* Cu<sub>3</sub>AsS<sub>4</sub>(010) [Pmn2<sub>1</sub>] grown on V<sub>2</sub>O<sub>5</sub>(001) [P2<sub>1</sub>/m]: r2SCAN+rVV10 with HSE06 band edges valence band offset E<sub>v</sub>(Cu<sub>3</sub>AsS<sub>4</sub>) − E<sub>v</sub>(V<sub>2</sub>O<sub>5</sub>) 1.93 eV, conduction band offset E<sub>c</sub>(Cu<sub>3</sub>AsS<sub>4</sub>) − E<sub>c</sub>(V<sub>2</sub>O<sub>5</sub>) 0.07 eV